Computed values

compound & system & method & remark & change in adsorption energy from the clean surface (positive if weaker) [eV] \\
\hline
Ru(CH3C(O)CHC(CH2)O)(acac)(CO)2 adsorbed on Ru(0001) precovered with 15.7 Si per nm² & 1.59 nm² cell, acac: acetylacetonate & rev-vdW-DF2 & this method missed its lab check on clean surfaces; an adsorbed state may be short-lived; the search may have missed a lower arrangement of the layer; the clean surface was searched harder than the layer & 1.09 \\
Ir(CH$_2$CHCH$_2$)(CO)$_3$ adsorbed on Ir(211) with a precoverage of 2.2 CH$_2$CHCH$_2$ nm⁻² & simulation cell of 1.82 nm² in the surface plane & r2SCAN+rVV10//rev-vdW-DF2 & the same calculation in rev-vdW-DF2 missed its lab check on clean surfaces; it may split as it lands; an adsorbed state may be short-lived & 0.77 \\
Al(CH3CH(CH2)CH3)3 adsorbed on Al-terminated RuAl(100) precovered with 13.6 O per nm² & simulation cell of 1.61 nm² in the surface plane & r2SCAN+rVV10//rev-vdW-DF2 & the same calculation in rev-vdW-DF2 missed its lab check on clean surfaces; the surface itself rearranges; the layer rearranges into a lower form than its reference; an adsorbed state may be short-lived; the search may have missed a lower arrangement of the layer; may include a further rebuilding of the surface; the clean surface was searched harder than the layer; it binds differently on the clean surface & 0.06 \\
SiH$_2$I/Mo$_3$Si(110) (Si-terminated, Si precoverage 8.9 nm⁻²) & simulation cell of 1.35 nm² in the surface plane & rev-vdW-DF2 & this method missed its lab check on clean surfaces; an adsorbed state may be short-lived; the clean surface was searched harder than the layer & 0.27 \\